Computed values

DFT (r2SCAN) predicts that a nanosheet of CaH₂O₂ (+1.5% in-plane biaxial strain) (remark: without LO-TO splitting) has an ω_max(Γ) of 3869 1/cm.
optB88-vdW gives PbGeC2 [P-4m2] (remark: without LO-TO splitting) an ω_max(Γ) of 606 1/cm.
GFN1-xTB (tight binding) gives ordered Sn₀.₂₅Ge₀.₅₆₂₅Si₀.₁₈₇₅ [Cm, No. 8] (ε_biax = -2% in the (100) plane) a volume of 24.8 Å^3/atom.
MACE-MPA-0 (machine-learned potential) gives InCuPb₂ [P4/mmm, No. 123] an isotropic shear modulus μ (Hill approximation) of 6.36 GPa, a Young's modulus (Voigt–Reuss–Hill average) of 18.18 GPa, an elastic modulus C11 of 48.04 GPa, an elastic modulus C12 of 40.00 GPa, an elastic modulus C13 of 40.23 GPa and an elastic modulus C33 of 50.71 GPa.
rVV10 predicts that VSnSe4 [P2/m] (-3% uniaxial strain along [010]) (remark: doubtful) has an energy relative to the unstrained structure of 3.963 meV atom⁻¹.
MACE-MPA-0 (machine-learned potential) gives Ge₂BiAsTe₅ [P3m1, No. 156] (P3m1 atomic arrangement with 30% mixed pairs) (remark: doubtful: it includes the strain energy of another functional's geometry) a total energy minus that of the P3m1 configuration in which 20% of pairs are unlike of 1.146 meV atom⁻¹.
DFT (PBE) predicts that MoWTaP₃ [Cm, No. 8] (biaxially strained by -3% in the (100) plane, cell otherwise fixed) has a mean density of states in a window of roughly ±0.2 eV centred on EF of 0.459 states/eV per atom, an energy relative to the unstrained structure of 46.54 meV atom⁻¹ and an average in-plane normal stress (+ tensile, − compressive) of -17.63 GPa.
PBE+D3 gives InAl3N4 [Pm] (+4.5% biaxial strain in the (001) plane) a mh* (harmonic average over directions) of 3.025 m_e.